Simulation summary

Calculations on a bilayer with WTeS on top of MoSi2N4 with r2SCAN+rVV10 with HSE06 band edges yield a barrier height for electrons going from MoSi2N4 to WTeS of -0.780 eV. With r2SCAN+rVV10 with HSE06 band edges, we obtain for a bilayer with GaSe on top of HfSSe (remark: this method failed a lab check: barrier for holes) a barrier height for holes going from HfSSe to GaSe of 0.158 eV.